r²SCAN+rVV10 gives the point defect Au_Pt in cubic IrPtCuAl (space group F-43m, #216) (1 out of 8) a substitutional energy of 0.98 eV.
DFT-PBEsol gives the point defect Al_Si (9-fold site) in orthorhombic Zr₅Si₃ (space group Fmmm, #69) (1 out of 12) a substitutional energy of 1.57 eV.
MACE-MPA-0 (machine-learned potential) gives the point defect Pt_Ag in tetragonal Au₅Ag (space group P4/mmm, #123) (1 out of 4) a substitutional energy of 0.15 eV.
r²SCAN+rVV10+SOC predicts that S substituting for Se (6-fold site) in Y4Se3O2 (space group C2/m) (1 in 9) (remark: doubtful: it includes the strain energy of another functional's geometry) has a substitutional energy of -0.75 eV.
MACE-MPA-0 (machine-learned potential) gives the point defect Mn_Ta (site 2 of 2) in hexagonal TaZn₃ (space group P6₃/mmc, #194) (1 out of 12) a substitutional energy of 0.35 eV.
DFT-PBEsol gives Ge substituting for Ga in Zr2Pt2GaAl (space group P-6m2) (1 in 6) a substitutional energy of 0.04 eV.
DFT (r2SCAN) predicts that the point defect Pb_Ta in tetragonal TiTaV₂Ge₂ (space group P4mm, #99) (1 out of 4) has a substitutional energy of 4.28 eV.
DFT (r2SCAN) gives the point defect Ni_Cu in 2H-YCuO₂ (space group P6₃/mmc, #194) (1 out of 8) a substitutional energy of 0.79 eV.
PET-OMAD-S (machine-learned potential) predicts that Cd substituting for Mg (14-fold site) in Ca2Mg3Y (space group P4/mmm) (1 in 12) has a substitutional energy of -0.58 eV.
DFT (r2SCAN) gives the point defect Fe_Ag in L12 Pt₃Ag (1 out of 8) a substitutional energy of -1.14 eV.
PET-OMat-S (machine-learned potential) predicts that the point defect Zr_Y in monoclinic Y₂Al₃Si₂ (space group C2/m, #12) (1 out of 8) has a substitutional energy of 0.19 eV.
PET-OMat-S (machine-learned potential) predicts that the point defect Al_Ga (next to 2 As and 2 Bi) in monoclinic Ga₄As₃Bi (space group C2, #5) (1 out of 24) has a substitutional energy of -0.07 eV.